{"compound": "amorphous Al2O3 with 7.2 OH/nm²", "system": "reaction [C2H3O2]* + MoO2(acac)2 → acac* + [C2H3O2]MoO2(acac)* (MoO2(acac)2 = bis(acetylacetonato)dioxomolybdenum) at a full inhibitor layer of acetic acid (bound by AcOH + OH* → C2H3O2* + H2O; 5.4 per nm²), less one molecule per cell,, 1.11 nm² cell", "method": "rev-vdW-DF2//r2SCAN+rVV10", "remark": "not checked against measurements; one patch of a glass that a learned potential made; the reference layer relaxed to a lower form; the slab has a lower form", "reaction energy from the separated reactants to the adsorbed products [eV]": 0.82}
{"compound": "4H-SiC(0001), with one OH on each top Si atom", "system": "(1-ethyl-1,4-cyclohexadiene)(ethylbenzene)ruthenium adsorbed, 0.98 nm² cell", "method": "rev-vdW-DF2//r2SCAN+rVV10", "remark": "not checked against measurements; crowded by its periodic images; on the hexagonally stacked one of this polytype's two terraces", "ΔE_ads for the molecularly adsorbed state (negative = stable) [eV]": -0.77}
{"compound": "amorphous Ta2O5 at an OH density of 4.7 nm⁻², with the O-Ru(C5H5)(CO)2* product of RuCpEt(CO)2 + O-H* → O-Ru(C5H5)(CO)2* + C2H6", "system": "H2 adsorbed, 1.27 nm² cell", "method": "ωB97M-V//r2SCAN+rVV10", "remark": "not checked against measurements; one patch of a glass that a learned potential made; the slab has a lower form", "ΔE_ads for the molecularly adsorbed state (negative = stable) [eV]": -0.10}
{"compound": "wz-CoO(0001) with 5.7 bridging OH nm⁻², as a model of the native oxide on cobalt", "system": "reaction Mo(C6H6)2 → Mo(C6H6)* + C6H6, 1.40 nm² cell, gas at 10 Pa", "method": "transition-state theory on optB88-vdW//r2SCAN+rVV10", "remark": "r2SCAN+rVV10 missed its lab check on sticking probabilities; a lower path may exist; a structure isn't fully relaxed; this method nearly closes the oxide's gap", "log10 γ (γ = reaction probability per collision) at 250 °C": -3.7}
{"compound": "Ge(100)-(2×1), with one H on each dimer atom", "system": "reaction Ge-H* + MoOCl4 → Ge-Cl* + MoHOCl3, 1.28 nm² cell, gas at 10 Pa", "method": "transition-state theory on rev-vdW-DF2//r2SCAN+rVV10", "remark": "this method missed its lab check on sticking probabilities; an electron probably moves on adsorption", "Arrhenius Ea of the reaction from the adsorbed state at 250 °C [eV]": 0.76, "decadic logarithm of the rate coefficient in s⁻¹ for reaction out of the adsorbed state at 250 °C": 4.7}
{"compound": "amorphous Si3N4 film surface with NH2 and NH site densities of 4.3 and 4.3 nm⁻², respectively", "system": "reaction [C8H17O3P]H* + Hf(NMe2)4 → [C8H17O3P]Hf(NMe2)3* + HNMe2 (Hf(NMe2)4 = tetrakis(dimethylamido)hafnium) at a full inhibitor layer of octylphosphonic acid (bound by OctPO3H2 + NH2* → PC8H18O3* + NH3; 4.3 per nm²), less one molecule per cell,, 1.16 nm² cell", "method": "rev-vdW-DF2//r2SCAN+rVV10", "remark": "not checked against measurements; its edge-sharing tetrahedra may be unusually reactive; one patch of a glass that a learned potential made; the reference layer relaxed to a lower form; the slab has a lower form", "reaction energy from the separated reactants to the adsorbed products [eV]": -0.01, "overall energy change of reaction from isolated reactants to isolated products [eV]": 0.55}
{"compound": "bare Ir(111)", "system": "reaction Ru(EtCp)2 → Ru(EtCp)* + EtCp* (Ru(EtCp)2 = bis(ethylcyclopentadienyl)ruthenium) at a full inhibitor layer of (dimethylamino)trimethylsilane (bound by SiMe3(NMe2) → SiC5H14N* + ½ H2; 1.9 per nm²), 1.59 nm² cell", "method": "rev-vdW-DF2//r2SCAN+rVV10", "remark": "not checked against measurements; a higher saddle may lie on the way; the inhibitors move aside, over an unknown barrier; the top may be a constrained point on the way into the layer", "ETS relative to the separated reactants [eV]": 1.95, "ΔETS, inhibited minus uninhibited surface, each at its best site [eV]": 3.86}
{"compound": "bare tungsten(110)", "system": "reaction Mo(PhEt)2 → C16H19Mo* + H* (by C-H scission; Mo(PhEt)2 = bis(ethylbenzene)molybdenum) at a full inhibitor layer of aniline (bound by aniline → C6H6N* + ½ H2; 2.7 per nm²), less one molecule per cell,, 1.48 nm² cell", "method": "r2SCAN+rVV10", "interatomic distance between the reacting carbon and hydrogen atoms at the transition state [angstrom]": 1.41, "interatomic distance between the reacting hydrogen and tungsten atoms at the transition state [angstrom]": 1.86, "interatomic distance between the reacting carbon and tungsten atoms at the transition state [angstrom]": 2.56}
{"compound": "Cl-capped silicon (100)-(2×1) surface, one Cl on each atom of the dimers", "system": "methoxo(methyl)bis(methylcyclopentadienyl)hafnium adsorbed, 1.18 nm² cell, gas at 10 Pa", "method": "transition-state theory on optB88-vdW//r2SCAN+rVV10", "remark": "not checked against measurements", "base-10 logarithm of the equilibrium fractional coverage of the intact adsorbate at 250 °C, without reactions": -7.4}
{"compound": "bare Ru(10-10)", "system": "reaction [C6H5N]H* + Ru(EtCp)2 → [C6H5N]Ru(EtCp)* + EtCpH (Ru(EtCp)2 = bis(ethylcyclopentadienyl)ruthenium) at a full inhibitor layer of aniline (bound by aniline → C6H6N* + ½ H2; 3.3 per nm²), 0.92 nm² cell", "method": "rev-vdW-DF2//r2SCAN+rVV10", "remark": "not checked against measurements; a spectator ligand has slipped on or left its metal; an unconfirmed saddle; crowded by its periodic images; its electronic state is in doubt; r2SCAN+rVV10's magnetism here may be an artefact", "surface reaction barrier starting from the adsorbed state [eV]": 3.35}
{"compound": "clean TiN(100)", "system": "inhibitor layer of trichloro(propyl)silane (bound by Si(nPr)Cl3 → SiC3H7Cl2* + Cl*), 1.78 nm² cell", "method": "rev-vdW-DF2//r2SCAN+rVV10", "remark": "r2SCAN+rVV10 missed its lab check on layers' densities and losses; its electronic state is in doubt", "saturated surface coverage, with filling stopped when sites run out or the energy gain per further molecule is more than 0.7 eV below that of the first [molecules per nm²]": 1.7}
{"compound": "bare Pt(111)", "system": "reaction [C4H7O]* + Hf(NMe2)4 → NMe2* + [C4H7O]Hf(NMe2)3* (Hf(NMe2)4 = tetrakis(dimethylamido)hafnium) at a full inhibitor layer of butanal (bound by butanal → C4H7O* + ½ H2; 5.4 per nm²), less one molecule per cell,, 1.67 nm² cell", "method": "optB88-vdW//r2SCAN+rVV10", "remark": "not checked against measurements; from a constrained structure, not a true saddle; the reference layer relaxed to a lower form", "ETS relative to the separated reactants [eV]": 0.76, "surface reaction barrier starting from the adsorbed state [eV]": 1.69}